Computed values

Formula	Space group	System	Theory	Remark	Substitution energy E_sub [eV]
nickel vanadium sulfide NiV2S4	P-1, no. 2	Cd_V defect, 1/10 substitution	DFT (r2SCAN)	-	3.16
Rb2AuBi intermetallic	Cmcm, no. 63	Mn_Au defect, 1/8 substitution	MACE-MPA-0 (machine-learned potential)	-	1.54
In2Ga4P5As	P3m1, no. 156	Si_Ga defect (site 2 of 4), 1/16 substitution	DFT (PBEsol)	doubtful	1.22
magnesium tungsten oxide Mg3WO6	R-3, no. 148	Mo_W defect (site 1 of 2), 1/4 substitution	DFT (PBEsol)	-	1.14
FeSn2	I4/mcm	Re substituting for Fe, 1 in 8	PET-OMat-S (machine-learned potential)	not the ground state	0.65
scandium rhodium carbide ScRh3C	Pm-3m, no. 221	Mg_Sc defect, 1/8 substitution	DFT (PBEsol)	-	1.15
ZrIrPtZn intermetallic	I-4m2, no. 119	Hf_Zr defect, 1/8 substitution	MACE-MPA-0 (machine-learned potential)	-	-0.28
SrZnBiF	P4/nmm	Se substituting for Bi, 1 in 8	DFT (PBEsol)	doubtful	-0.93
lanthanum tin telluride La5SnTe4	I4/m, no. 87	Lu_La defect (next to 1 Sn and 5 Te), 1/15 substitution	DFT (PBEsol)	-	0.89
GaSBr	Pmn21	Pb substituting for Ga, 1 in 8	MS0	doubtful: it includes the strain energy of another functional's geometry	1.83
cinnabar-type HgSe	-	Ir_Hg defect, 1/12 substitution	MS1	doubtful: it includes the strain energy of another functional's geometry	1.75
rocksalt SnTe	-	S_Te defect, 1/16 substitution	DFT (r2SCAN)	doubtful: the cells may differ in a second way, such as a distortion that only some of them made, so their differences needn't come from the stated change	-0.19
Ca3Cu3Zn8	C2/m	Ni substituting for Zn (5-fold site), 1 in 16	hybrid DFT (HSE06)	-	0.33
Mg15Y	P-6m2	Cu substituting for Mg (site 1 of 5), 1 in 45	hybrid DFT (HSE06)	-	0.30
zirconium titanium nitride Zr3TiN4	I4/mmm, no. 139	P_N defect (next to 1 Ti and 5 Zr), 1/16 substitution	hybrid DFT (HSE06)	-	3.54
BiRuF6	R-3	Ti substituting for Ru, 1 in 4	DFT (PBEsol)	doubtful	-7.72